First-principles data

ωB97M-V/SMD//B3LYP-D4 gives H3PO4-mediated Si–O bond scission in the SiO2 model cluster Si(OH)3-OSiH3 in water (no additional explicit waters, 1 M etchant, associative pathway) (remark: this method missed its lab check; the change with temperature is unreliable) a Gibbs energy barrier at 80 °C (largest rise from the reactants or any minimum reached first) of 89.5 kJ/mol, a log10 of the Eyring rate per bond in s⁻¹ (80 °C, 1 mol/L of etchant) of -0.4, a Gibbs energy barrier at 160 °C (largest rise from the reactants or any minimum reached first) of 105.3 kJ/mol and a log10 of the Eyring rate per bond in s⁻¹ (160 °C, 1 mol/L of etchant) of 0.3.

ωB97M-V//r²SCAN+rVV10 predicts that the reaction GeH4(g) → GeH3* + H* (dissociative adsorption; GeH3 goes to the Al atom and H to the N atom) at two top atoms that face each other across a trough (bare Al and bare N) on AlN(10-10) surface without adsorbates (periodic surface cell, 1.23 nm²) (remark: not checked against measurements) has an adsorption energy before reaction (negative if bound) of -0.57 eV and a reaction energy (from the separated reactants to the product) of -1.93 eV.